Ta_Ga-doped α-Ga₂O₃ (R-3c) at 3.12% Ga-site occupancy (1.3×10^21 cm^-3), neutral dopants repeated periodically, r2SCAN lattice constants of the undoped host, site symmetry 1, SOC neglected
functional: LAK on r2SCAN geometries
remark: not checked against measurements; another form is close in energy, and other methods may prefer it
average energy of the next-to-lowest minority-spin Ta d band within the conduction band, from the valence band edge: 6.37 eV
lower edge of the second-lowest minority-spin Ta d band in the conduction band relative to the VBM: 6.30 eV
top of the second-lowest minority-channel Ta d-like state in the conduction band above the VB edge: 6.43 eV
occupied fraction of the second-lowest minority-spin Ta d-like level in the CB: 0.0 %
Ta-projected weight of the second-lowest minority-spin Ta d level in the conduction band: 67 %